An interstitial hydrogen atom (Hᵢ) in polar orthorhombic hafnium(IV) oxide [Pca2₁] (charge 0, spin 1/2, about C1 symmetry, nucleus: Hf with 7 O at 2.03 to 2.27 Å, 4.66 Å from the atom with the most spin) was studied in DD-PBE0 on HSE06 geometries (remark: hardly checked against measurements for such a metal; this charge is never the stable one; the electron may be partly the host's own; the orbital term is left out, and may be large; the isotropic part lacks core polarization), where its isotropic ¹⁷⁷Hf hyperfine coupling a equals 20.7 MHz and its axial ¹⁷⁷Hf hyperfine coupling b (A∥ = a + 2b) equals 0.65 MHz.